Computed values

With PBE0-D3(BJ)//ωB97X-D3(BJ), we obtain for gaseous Mn(OH)(acac)⁻ (quintet, anion of: (acetylacetonato)(hydroxo)manganese) an electronic energy of the septet relative to the quintet of 0.22 eV.